Q: What does transition-state theory on optB88-vdW//r2SCAN+rVV10 (no better than guessing on published processes) give for the initial uptake of tricarbonyl(trimethylenemethane)ruthenium with no inhibitor on TiN(111), with a full layer of F in the places of the next N versus amorphous SiO2 with 4.1 OH per nm² (10 Pa precursor partial pressure) (remark: r2SCAN+rVV10 missed its lab check on sticking probabilities; first steps on ideal surfaces, not a film's selectivity; one patch of a glass that a learned potential made; the reference surface relaxed to a lower form; the slab has a lower form; this approach missed its lab check on selectivity; uptake on F-covered TiN may be too high)?
A: The log10 of the uptake rate on F-covered TiN over that on SiO2 (150 °C) is -14.3.